[HSE06] CrO2 (I-42d): calculated bandgap = 1.1 eV
[PBE] Al₂NiMg (Fm3̄m): calculated bandgap = 0.0 eV
[HSE06] PbCs₂SeBr₆ (I4/m): calculated bandgap = 1.7 eV
[r2SCAN] AgKO (P4₂/mmc): calculated bandgap = 0.8 eV
[G0W0 with spin-orbit coupling] Ba2MgTeO6 (Fm-3m): calculated bandgap = 4.7 eV
[HSE06] NbAuBa₂O₆ (I4/m): calculated bandgap = 2.2 eV
[HSE06] BeMn₄MgAs₄ (I4̄2m): calculated bandgap = 1.2 eV
[HSE06] CdBaO₂ (Pnma): calculated bandgap = 2.3 eV